Calculated properties

| formula | symmetry | case | method | result |
|---|---|---|---|---|
| cubic Cu4Pd3Pt | Im-3m | - | r²SCAN | D(E) averaged from about 0.4 eV below to about 0.4 eV above EF 1.060 states/eV per atom |
| rhombohedral BiTh | R-3m | - | LDA | D(E) averaged from about 0.4 eV below to about 0.4 eV above EF 1.123 states/eV per atom |
| orthorhombic MoV11 | Immm | - | PBEsol | D(E) averaged from about 0.4 eV below to about 0.4 eV above EF 1.505 states/eV per atom; G_Hill 45.25 GPa; VRH Young's modulus 126.4 GPa; Poisson's ratio νH in the Hill approximation 0.397; speed of sound (longitudinal, polycrystalline) 6.180 km s⁻¹; transverse sound velocity vt of the polycrystalline aggregate 2.558 km s⁻¹ |
| ZnPdAg3 | Cm | - | r²SCAN | D(E) averaged from about 0.4 eV below to about 0.4 eV above EF 0.292 states/eV per atom |
| orthorhombic CuMgO2 | Cmme | - | PBEsol+SOC | D(E) averaged from about 0.4 eV below to about 0.4 eV above EF 0.281 states/eV per atom |
| rhombohedral Pb4Ti7 | R-3m | - | PBEsol | D(E) averaged from about 0.4 eV below to about 0.4 eV above EF 1.057 states/eV per atom |
| tetragonal MnPd9Ta2 | P4/mmm | - | r²SCAN | D(E) averaged from about 0.4 eV below to about 0.4 eV above EF 0.489 states/eV per atom; degree of spin polarisation around EF 5.89 %; G_Hill 89.01 GPa; VRH Young's modulus 232.2 GPa; c11 287.6 GPa; c12 160.2 GPa |
| Pd4AgAu2 | C2/m | - | PBEsol | D(E) averaged from about 0.4 eV below to about 0.4 eV above EF 1.066 states/eV per atom; ΔE vs. C2/c order -0.194 meV atom⁻¹ |
| orthorhombic FePd2 | Pnma | - | optB88-vdW | D(E) averaged from about 0.4 eV below to about 0.4 eV above EF 0.841 states/eV per atom; degree of spin polarisation around EF -60.80 %; largest atomic spin magnetic moment 3.064 μB |
| ReSnTeS2Se | Cm | +3% biaxial strain in the (010) plane | PBEsol | D(E) averaged from about 0.4 eV below to about 0.4 eV above EF 0.425 states/eV per atom; strain energy 9.833 meV atom⁻¹; direction-averaged in-plane stress σip (positive for tension) 2.123 GPa |
| monoclinic CrHfN6Zr4 | C2/m | - | PBEsol | D(E) averaged from about 0.4 eV below to about 0.4 eV above EF 0.341 states/eV per atom; degree of spin polarisation around EF -6.21 %; G_Hill 92.97 GPa; VRH Young's modulus 234.7 GPa; largest atomic spin magnetic moment 1.146 μB; Poisson's ratio νH in the Hill approximation 0.262 |
| Ti2TaNbCo4Al4 | Cm | +3% biaxial strain in the (001) plane, other dimensions held | mBEEF | D(E) averaged from about 0.4 eV below to about 0.4 eV above EF 0.731 states/eV per atom |
| trigonal Al2Co7 | P-3m1 | ferromagnetic order | r2SCAN-L | D(E) averaged from about 0.4 eV below to about 0.4 eV above EF 1.008 states/eV per atom; degree of spin polarisation around EF -65.91 %; largest atomic spin magnetic moment 1.748 μB |
| monoclinic CaGaInMg5 | C2/c | in the CaMg5AlGa lattice | r²SCAN | D(E) averaged from about 0.4 eV below to about 0.4 eV above EF 0.348 states/eV per atom |
| hexagonal InN2Zr3 | P63/mmc | under 4 GPa pressure | PBEsol | D(E) averaged from about 0.4 eV below to about 0.4 eV above EF 0.475 states/eV per atom |
| tetragonal DyPtSb | I-4m2 | under uniaxial strain of +1% in the [001] direction | PBEsol | D(E) averaged from about 0.4 eV below to about 0.4 eV above EF 1.768 states/eV per atom; largest atomic spin magnetic moment 4.711 μB; strain energy 0.739 meV atom⁻¹; axial stress under uniaxial loading (tensile positive) 1.137 GPa |
| monoclinic S5Se3Ta4 | Cm | ordered Cm structure with 58% unlike-atom pairs | HSE06+D3(BJ) | D(E) averaged from about 0.4 eV below to about 0.4 eV above EF 0.364 states/eV per atom |
| trigonal Se6Te2TiZr3 | P3m1 | under 4.5 GPa pressure | TASK | D(E) averaged from about 0.4 eV below to about 0.4 eV above EF 0.220 states/eV per atom |
| triclinic La4Ni3O10Pt | P-1 | (001) biaxial strain, ε = -3% | PBEsol | D(E) averaged from about 0.4 eV below to about 0.4 eV above EF 0.185 states/eV per atom; degree of spin polarisation around EF -21.06 %; largest atomic spin magnetic moment 1.268 μB; strain energy 22.32 meV atom⁻¹; direction-averaged in-plane stress σip (positive for tension) -9.139 GPa |
| Pt10GaPb | Pmmm | - | PBEsol | D(E) averaged from about 0.4 eV below to about 0.4 eV above EF 0.815 states/eV per atom; G_Hill 53.79 GPa; VRH Young's modulus 150.1 GPa; Poisson's ratio νH in the Hill approximation 0.396; speed of sound (longitudinal, polycrystalline) 3.960 km s⁻¹; transverse sound velocity vt of the polycrystalline aggregate 1.646 km s⁻¹ |
| hexagonal GeSc2Te | P63/mmc | - | r²SCAN | D(E) averaged from about 0.4 eV below to about 0.4 eV above EF 0.202 states/eV per atom |
| orthorhombic AsIn2P | Imma | - | PBEsol | D(E) averaged from about 0.4 eV below to about 0.4 eV above EF 0.451 states/eV per atom; ΔE vs. P4/nmm order 0.897 meV atom⁻¹ |
| Pt4S3Se3Te2 | Cm | +5.4% shear strain between [100] and [010] | r2SCAN+D3(BJ) | D(E) averaged from about 0.4 eV below to about 0.4 eV above EF 0.289 states/eV per atom; strain energy 8.470 meV atom⁻¹; tangential stress 2.303 GPa |
| trigonal As2Ga2PSb | P3m1 | in the Ga2AlPAs2 lattice | PBEsol | D(E) averaged from about 0.4 eV below to about 0.4 eV above EF 0.240 states/eV per atom |
| tetragonal Se7Sr3Zr2 | I4/mmm | in the Sr3Ru2Se7 lattice | PBEsol | D(E) averaged from about 0.4 eV below to about 0.4 eV above EF 0.153 states/eV per atom |
| rhombohedral Cu6Ta7 | R-3m | (0001) biaxial strain, ε = +1.5% | optB88-vdW | D(E) averaged from about 0.4 eV below to about 0.4 eV above EF 0.787 states/eV per atom |
| triclinic Se4V3 | P-1 | under uniaxial strain of +1.5% in the [001] direction | PBEsol | D(E) averaged from about 0.4 eV below to about 0.4 eV above EF 0.654 states/eV per atom; largest atomic spin magnetic moment 1.559 μB; strain energy 1.840 meV atom⁻¹; axial stress under uniaxial loading (tensile positive) 2.150 GPa |
| tetragonal MoO8Ti2Zr | P422 | - | LDA | D(E) averaged from about 0.4 eV below to about 0.4 eV above EF 0.308 states/eV per atom; degree of spin polarisation around EF 12.27 %; largest atomic spin magnetic moment 1.397 μB |
| Sr2W3O8 | C2/m | -3.6% biaxial strain in the (010) plane, other dimensions held | r²SCAN | D(E) averaged from about 0.4 eV below to about 0.4 eV above EF 0.109 states/eV per atom; direction-averaged in-plane stress σip (positive for tension) -15.84 GPa |
| orthorhombic Al6Co5Ir | Cmmm | - | HSE06 | D(E) averaged from about 0.4 eV below to about 0.4 eV above EF 0.252 states/eV per atom |
| tetragonal Co4Fe3Ni5 | P4/mmm | - | LDA | D(E) averaged from about 0.4 eV below to about 0.4 eV above EF 0.975 states/eV per atom; degree of spin polarisation around EF -42.98 %; largest atomic spin magnetic moment 2.767 μB |
| CeAs5 | P21/m | on the lattice of CeP5 | PBEsol+D4 | D(E) averaged from about 0.4 eV below to about 0.4 eV above EF 1.019 states/eV per atom |